Calculated properties

[Cd(C2H3N3)2(H2O)4]2+ in water, octahedral, singlet, ligand bound by 2 ring N, protonated at ring N ×2; ligand, in any protonation state: 1,2,4-triazole by B3LYP-D4/C-PCM with no outer waters -> shortest bond length from Cd to the ligand's ring N 2.281 Å, longest bond length from Cd to the ligand's ring N 2.309 Å, r_min(Cd–O_water) 2.368 angstrom, largest Cd–O_w bond distance 2.416 angstrom